formula, symmetry, functional, cohesive energy Ec [eV/atom], ρ [g/cm3], energy of formation including the spin-orbit interaction [eV/atom]
cubic K3TaPo4, I-43m, r²SCAN+rVV10, 3.29, 5.89, -0.604